Ca₂MgPt₂ intermetallic [No. 71] | r2SCAN + Boltzmann transport (remark: this method missed its lab check) | phonon-limited resistivity at 295 K (along a) 8.11 μΩ cm | phonon-limited resistivity at 295 K (along b) 8.43 μΩ cm | phonon-limited resistivity at 295 K (along c) 12.6 μΩ cm | phonon-limited resistivity at 295 K (averaged over directions) 9.34 μΩ cm
ZrCd intermetallic [No. 129] | r2SCAN + Boltzmann transport with electron-phonon scattering (remark: this method missed its lab check) | phonon-limited resistivity at 295 K (along a) 26.0 μΩ cm | phonon-limited resistivity at 295 K (along c) 39.0 μΩ cm | phonon-limited resistivity at 295 K (from the conductivity's mean over directions) 29.2 μΩ cm | electron mean free path at 295 K, as ρλ over the phonon-limited resistivity 4.73 nm